DFT results

PBE+D3(BJ) gives a neutral Re-on-Mo antisite (ReMo) (site 1 of 2) in orthorhombic WMo2ReS8 [Pmm2, orthorhombic] (24-atom cell, from the pure elements) an E_f of 1.6 eV.
PBE gives a neutral Pt-site vacancy (VPt) in C1b MnPtSb (24-atom cell, from the pure elements) an E_f of 1.9 eV.
PBE gives the neutral Li interstitial (Li_i) in tetragonal BaZnPF [P4/nmm, tetragonal] (32-atom cell, from the pure elements) (remark: doubtful) an E_f of 0.1 eV.
PET-OMat-S (machine-learned potential) gives a neutral Si-site vacancy (VSi) in β-SiC (54-atom cell, Si-rich) an E_f of 7.6 eV.
WC predicts that a neutral Mg-site vacancy (VMg) in rhombohedral MgCdSnSiO6 [R3, rhombohedral] (70-atom cell, from the pure elements) (remark: doubtful: it includes the strain energy of another functional's geometry) has an E_f of 8.5 eV.
PBEsol predicts that a neutral Ge-on-Si antisite (GeSi) (site 2 of 5) in monoclinic GeSi5N8 [Pm, monoclinic] (28-atom cell, from the pure elements) (remark: doubtful: it includes the strain energy of another functional's geometry) has an E_f of 2.5 eV.
r2SCAN predicts that a neutral Ta-site vacancy (VTa) in trigonal Ta6CN2 [P-31m, trigonal] (27-atom cell, from the pure elements) (remark: doubtful: it includes the strain energy of another functional's geometry) has an E_f of 3.4 eV.
r2SCAN predicts that a neutral Co-on-Ni antisite (CoNi) in rhombohedral CoNiSi4 [R-3m, rhombohedral] (48-atom cell, from the pure elements) (remark: doubtful: it includes the strain energy of another functional's geometry) has an E_f of -0.2 eV.
PBEsol+D3 predicts that a neutral Cl-site vacancy (VCl) in tetragonal Na3Cl2Br [I4/mmm, tetragonal] (30-atom cell, from the pure elements) (remark: doubtful: it includes the strain energy of another functional's geometry) has an E_f of 5.1 eV.
r2SCAN predicts that a neutral Ta-site vacancy (VTa) (site 2 of 2) in orthorhombic Ta2WMoP4 [Amm2, orthorhombic] (24-atom cell, from the pure elements) has an E_f of 3.5 eV.
PBEsol gives a neutral Ge-site vacancy (VGe) in monoclinic GeSi2C2Sn [Cm, monoclinic] (36-atom cell, from the pure elements) an E_f of 0.9 eV.
PBEsol predicts that a neutral Mg-site vacancy (VMg) (6-fold site) in trigonal Mg3Sb2 [P-3m1, trigonal] (30-atom cell, Sb-rich) (remark: doubtful: it includes the strain energy of another functional's geometry) has an E_f of 1.4 eV.
PBE predicts that a neutral Ir-site vacancy (VIr) in cubic IrTe2 [Pa-3, cubic] (24-atom cell, Te-rich) has an E_f of -0.8 eV.
r²SCAN+rVV10 predicts that a neutral Pd-site vacancy (VPd) in orthorhombic PdSeS [Pca21, orthorhombic] (24-atom cell, from the pure elements) has an E_f of 1.9 eV.
PET-MAD-S 1.6 (machine-learned potential) predicts that a neutral Ru-on-Cu antisite (RuCu) in tetragonal RuCuAl2 [P4/mmm, tetragonal] (32-atom cell, from the pure elements) has an E_f of -1.0 eV.
PBEsol gives a neutral Zn-site vacancy (VZn) in rhombohedral Mg3ZnO4 [R-3m, rhombohedral] (32-atom cell, from the pure elements) an E_f of 5.4 eV.
BLYP predicts that neutral interstitial Si (Si_i) in α-Si3N4 (28-atom cell, N-rich) (remark: doubtful: it includes the strain energy of another functional's geometry) has an E_f of 9.0 eV.
PBE+D3(BJ) predicts that a neutral Ge-site vacancy (VGe) in monoclinic GeSi2 [C2/m, monoclinic] (under -3% of biaxial strain in the (001) plane ({311} on the underlying cubic axes), 36-atom cell, Ge-rich) (remark: doubtful: it includes the strain energy of another functional's geometry) has an E_f of 2.5 eV.
PBEsol predicts that a neutral Mg vacancy in bridgmanite (MgSiO3) [Pnma] (40-atom cell, from the pure elements) has an E_f of 8.3 eV.
PBEsol predicts that a neutral La vacancy in LaMnSi2 [Cmcm] (32-atom cell, from the pure elements) has an E_f of 4.6 eV.
PET-OMAD-S (machine-learned potential) predicts that a neutral C vacancy (site 1 of 6) in SnSi5C6 [Cm] (36-atom cell, from the pure elements) has an E_f of 0.7 eV.
SevenNet-0+D3(BJ) (machine-learned potential) predicts that a neutral O-site vacancy (VO) (next to 1 Cd and 3 Zn) in rhombohedral CdZnO2 [R3m, rhombohedral] (28-atom cell, from the pure elements) has an E_f of 3.5 eV.
r²SCAN+SOC gives a neutral La-site vacancy (VLa) in α-ThSi2-type LaSi2 (30-atom cell, La-rich) (remark: doubtful: it includes the strain energy of another functional's geometry) an E_f of 3.8 eV.
LDA gives a neutral Te vacancy (next to 3 In) in InSbSeTe2 [R3m] (35-atom cell, from the pure elements) (remark: doubtful: it includes the strain energy of another functional's geometry) an E_f of 1.4 eV.
LDA gives the neutral Cu interstitial (Cu_i) in hexagonal NbWSe2Te2 [P-6m2, hexagonal] (24-atom cell, from the pure elements) (remark: doubtful: it includes the strain energy of another functional's geometry) an E_f of -0.2 eV.
PBEsol predicts that a neutral Ta vacancy (site 2 of 3) in HfTa2C3 [P-3m1] (48-atom cell, from the pure elements) has an E_f of 5.0 eV.
r2SCAN predicts that a neutral Si-site vacancy (VSi) (next to 2 Ge and 2 Si) in orthorhombic SnGeSi4 [Imm2, orthorhombic] (30-atom cell, from the pure elements) (remark: doubtful: it includes the strain energy of another functional's geometry) has an E_f of 3.5 eV.
optB88-vdW predicts that neutral interstitial Ta (Ta_i) in trigonal TaPtSe4 [P-3m1, trigonal] (24-atom cell, from the pure elements) (remark: doubtful: it includes the strain energy of another functional's geometry) has an E_f of 0.6 eV.
SevenNet-l3i5+D3(BJ) (machine-learned potential) predicts that a neutral O-site vacancy (VO) (next to 2 Si) in orthorhombic HfSiO4 [Cmmm, orthorhombic] (24-atom cell, from the pure elements) has an E_f of 5.4 eV.
PBEsol predicts that a neutral O interstitial in LaYO3 [P3m1] (30-atom cell, from the pure elements) has an E_f of 0.3 eV.
PBEsol gives a neutral Ge-on-Pb antisite (GePb) in rhombohedral PbGeO3 [R3c, rhombohedral] (30-atom cell, from the pure elements) an E_f of 0.9 eV.
PBE gives neutral interstitial Al (Al_i) in hexagonal Ti2AlN [P63/mmc, hexagonal] (32-atom cell, from the pure elements) (remark: doubtful: it includes the strain energy of another functional's geometry) an E_f of 3.6 eV.